First-principles data

## KAuI4 (P21/c)
r2SCAN+rVV10 results
electron density of states mass: 0.39 m_e
effective density of conduction states at 300 K: 6.2e+18 per cm³
distance to the next conduction band: 0.46 eV
hole mass: 2.1 m_e
hole density of states mass: 2.6 m_e
effective density of valence states at 300 K: 1.1e+20 per cm³

## (N2H5)2(C6O4Cl2) (P21/c)
r2SCAN+rVV10 results
electron density of states mass: 12 m_e
effective density of conduction states at 300 K: 9.8e+20 per cm³
distance to the next conduction band: 0.00 eV
hole mass: 8.3 m_e
hole density of states mass: 11 m_e
effective density of valence states at 300 K: 9.6e+20 per cm³

## Co2O3 (Pbca)
r2SCAN+U results
electron density of states mass: 3.2 m_e
effective density of conduction states at 300 K: 1.5e+20 per cm³
distance to the next conduction band: 0.00 eV
hole mass: 5.2 m_e
hole density of states mass: 16 m_e
effective density of valence states at 300 K: 1.6e+21 per cm³

## K3Au3Sb2 (R-3m)
r2SCAN+rVV10 results
electron density of states mass: 0.43 m_e
effective density of conduction states at 300 K: 7.1e+18 per cm³
distance to the next conduction band: 0.79 eV
hole mass: 0.53 m_e
hole density of states mass: 2.0 m_e
effective density of valence states at 300 K: 7.3e+19 per cm³

## PbNbF6 (C2/m)
r²SCAN results
electron density of states mass: 4.3 m_e
effective density of conduction states at 300 K: 2.3e+20 per cm³
distance to the next conduction band of its spin: 0.01 eV
distance to the conduction bottom of the other spin: 0.41 eV
hole mass: 9.6 m_e
hole density of states mass: 4.9 m_e

## Li3AlBi2 (Ibam)
r²SCAN results
electron density of states mass: 0.36 m_e
effective density of conduction states at 300 K: 5.5e+18 per cm³
distance to the next conduction band: 0.76 eV
hole mass: 0.30 m_e
hole density of states mass: 0.38 m_e
effective density of valence states at 300 K: 6e+18 per cm³

## NdTmH2Br4 (P-6m2)
r2SCAN+rVV10 results
electron density of states mass: 6.7 m_e
effective density of conduction states at 300 K: 4.3e+20 per cm³
distance to the next conduction band: 0.00 eV
hole mass: 2.9 m_e
hole density of states mass: 3.8 m_e
effective density of valence states at 300 K: 1.9e+20 per cm³

## Rb2CaCeO4 (P2/m)
r²SCAN results
electron density of states mass: 22 m_e
effective density of conduction states at 300 K: 2.5e+21 per cm³
distance to the next conduction band: 0.12 eV
hole mass: 2.1 m_e
hole density of states mass: 2.7 m_e
effective density of valence states at 300 K: 1.1e+20 per cm³

## CsReBr4 (Pbca)
r2SCAN+rVV10 results
electron density of states mass: 12 m_e
effective density of conduction states at 300 K: 1e+21 per cm³
distance to the next conduction band of its spin: 0.00 eV
hole mass: 5.4 m_e
hole density of states mass: 4.8 m_e
effective density of valence states at 300 K: 2.6e+20 per cm³

## NaBaP3O9·3H2O (P-1)
r²SCAN results
electron density of states mass: 0.53 m_e
effective density of conduction states at 300 K: 9.8e+18 per cm³
distance to the next conduction band: 1.64 eV
hole mass: 29 m_e
hole density of states mass: 13 m_e
effective density of valence states at 300 K: 1.1e+21 per cm³

## Rb3Li3As2 (R-3m)
r2SCAN+rVV10 results
electron density of states mass: 0.21 m_e
effective density of conduction states at 300 K: 2.5e+18 per cm³
distance to the next conduction band: 1.14 eV
hole mass: 2.6 m_e
hole density of states mass: 8.3 m_e
effective density of valence states at 300 K: 6e+20 per cm³

## Tl2ZnGeS4 (I-42m)
r2SCAN+rVV10 results
electron density of states mass: 0.39 m_e
effective density of conduction states at 300 K: 6.1e+18 per cm³
distance to the next conduction band: 1.89 eV
hole mass: 0.73 m_e
hole density of states mass: 1.6 m_e
effective density of valence states at 300 K: 5e+19 per cm³

## KLaPaS4 (Imma)
r2SCAN+rVV10 results
electron density of states mass: 1.2 m_e
effective density of conduction states at 300 K: 3.1e+19 per cm³
distance to the next conduction band of its spin: 0.00 eV
distance to the conduction bottom of the other spin: 0.16 eV
hole mass: 25 m_e
hole density of states mass: 7.4 m_e

## K2Fe3(P2O7)2·2H2O (P21/c)
r2SCAN+U results
electron density of states mass: 12 m_e
effective density of conduction states at 300 K: 1.1e+21 per cm³
distance to the next conduction band of its spin: 0.10 eV
hole density of states mass: 22 m_e
effective density of valence states at 300 K: 2.6e+21 per cm³
distance to the next valence band of its spin: 0.10 eV

## ZnSnTeO6 (P321)
r²SCAN results
electron density of states mass: 0.27 m_e
effective density of conduction states at 300 K: 3.5e+18 per cm³
distance to the next conduction band: 2.45 eV
hole mass: 5.3 m_e
hole density of states mass: 7.3 m_e
effective density of valence states at 300 K: 5e+20 per cm³

## FrK4Br5 (Immm)
r2SCAN+rVV10 results
electron density of states mass: 0.38 m_e
effective density of conduction states at 300 K: 5.9e+18 per cm³
distance to the next conduction band: 1.01 eV
hole mass: 1.0 m_e
hole density of states mass: 4.4 m_e
effective density of valence states at 300 K: 2.3e+20 per cm³

## Ba3SrFe2O9 (P-3m1)
r2SCAN+U results
electron density of states mass: 3.8 m_e
effective density of conduction states at 300 K: 1.8e+20 per cm³
distance to the next conduction band of its spin: 0.27 eV
hole mass: 3.7 m_e
hole density of states mass: 5.4 m_e
effective density of valence states at 300 K: 3.1e+20 per cm³

## Mg30ZnCrO32 (P4/mmm)
r2SCAN+U results
electron density of states mass: 11 m_e
effective density of conduction states at 300 K: 9.1e+20 per cm³
distance to the next conduction band of its spin: 0.11 eV
distance to the conduction bottom of the other spin: 0.12 eV
hole density of states mass: 12 m_e
effective density of valence states at 300 K: 1.1e+21 per cm³

## GdZn3N3 (P63/mmc)
r²SCAN results
electron density of states mass: 0.16 m_e
effective density of conduction states at 300 K: 1.7e+18 per cm³
distance to the next conduction band of its spin: 0.65 eV
hole mass: 0.88 m_e
hole density of states mass: 1.6 m_e
effective density of valence states at 300 K: 4.8e+19 per cm³

## CuInI2Br2 (P1)
r2SCAN+rVV10 results
electron density of states mass: 0.40 m_e
effective density of conduction states at 300 K: 6.4e+18 per cm³
distance to the next conduction band: 2.10 eV
hole mass: 2.5 m_e
hole density of states mass: 3.1 m_e
effective density of valence states at 300 K: 1.4e+20 per cm³

## Li2Ni3GaO8 (C2/m)
r2SCAN+U results
electron density of states mass: 0.79 m_e
effective density of conduction states at 300 K: 1.7e+19 per cm³
distance to the next conduction band of its spin: 0.10 eV
distance to the conduction bottom of the other spin: 0.02 eV
hole mass: 1.9 m_e
hole density of states mass: 1.4 m_e

## NaLiHfF6 (P-31c)
r²SCAN results
electron density of states mass: 3.9 m_e
effective density of conduction states at 300 K: 1.9e+20 per cm³
distance to the next conduction band: 0.01 eV
hole mass: 12 m_e
hole density of states mass: 22 m_e
effective density of valence states at 300 K: 2.7e+21 per cm³

## Sr3H5At (Cmcm)
r²SCAN results
electron density of states mass: 0.93 m_e
effective density of conduction states at 300 K: 2.2e+19 per cm³
distance to the next conduction band: 0.57 eV
hole mass: 0.98 m_e
hole density of states mass: 1.2 m_e
effective density of valence states at 300 K: 3.3e+19 per cm³

## Rb4SnSiSe6 (P1)
r2SCAN+rVV10 results
electron density of states mass: 1.5 m_e
effective density of conduction states at 300 K: 4.7e+19 per cm³
distance to the next conduction band: 0.66 eV
hole mass: 5.4 m_e
hole density of states mass: 5.8 m_e
effective density of valence states at 300 K: 3.5e+20 per cm³